gas-phase reaction InH2(OMe) → InH(OMe) + H; PBE0-D3(BJ); initial-state In-H bond length for the ligand that is lost: 1.714 angstrom; total Wiberg-Mayer bond order to the leaving ligand: 0.91; relaxed force constant of the bond that breaks: 194 N/m; Bader fragment charge of the leaving ligand before dissociation: -0.34 e; vertical electronic dissociation energy (unrelaxed fragments): 295 kJ mol⁻¹